Simulation summary

Q: What does r2SCAN shifted to the HSE06 gap give for K2N2SO5 (Pnma, orthorhombic)?
A: The refractive index along the a axis at 589 nm is 1.75, the n (E ∥ b, λ = 589 nm) is 1.54 and the n (E ∥ c, λ = 589 nm) is 1.78.

Q: What does r²SCAN give for YZnSn2 (P4/mmm)?
A: The electron occupation of the 5p subshell per tin atom is 2.8 and the Sn 5p-band center vs. EF (occupied states) is -3.13 eV.

Q: What does r²SCAN give for NpTh2K3N6 (C2/m, monoclinic)?
A: The electron occupation of the 3p subshell per potassium atom is 6.0, the occupied K 3p band centre relative to the VBM is -14.24 eV, the electron occupation of the 6d subshell per thorium atom is 1.8, the occupied Th 6d band centre relative to the VBM is -2.31 eV, the electron occupation of the 5f subshell per thorium atom is 0.7 and the occupied Th 5f band centre relative to the VBM is -1.33 eV.

Q: What does r²SCAN give for Sr3Au8Al3 (C2/m)?
A: The interband ε2 at 0.5 eV is 93, the interband ε2 at 0.75 eV is 63, the interband ε2 at 1 eV is 41, the interband ε2 at 1.25 eV is 27, the interband ε2 at 1.5 eV is 23 and the interband ε2 at 2 eV is 13.

Task: estimate the r²SCAN result for NaCuCdF6 (P-31c).
Answer: absolute difference between majority- and minority-spin VBM energies 0.22 eV and conduction band edge splitting ΔEc between spin channels 3.32 eV

Q: What does r²SCAN give for BaCaTi2N4 (P4mm)?
A: The calculated logarithmic volume derivative of the minimum direct bandgap is 1.03 eV and the hydrostatic bulk modulus is 117 GPa.

Q: What does r²SCAN give for Sn4Fe (P4/mmm, tetragonal)?
A: The unscreened plasma frequency is 4.33 eV, the r.m.s. Fermi speed is 6.84 ×10⁵ m/s, the ρ0 × λ is 19.1 ×10⁻¹⁶ Ω m², the ωp,min is 4.25 eV, the highest plasma frequency ωp in any direction is 4.36 eV and the ρλ product along the best axis is 18.2 ×10⁻¹⁶ Ω m².

Task: estimate the r²SCAN result for Ni2RhPtGe2 (P4mm).
Answer: E_f -0.41 eV/atom